Computed values

RPBE on r2SCAN geometries gives vacancy-mediated migration of Ta in MoSi2 (molybdenum silicide) in No. 139 (on Mo's site, paired with a vacancy of Mo) (remark: not checked against measurements; may not be converged with the cell's size; a structure wasn't relaxed in its final electronic state) a binding energy of the solute–vacancy pair (positive values mean binding) of 0.04 eV.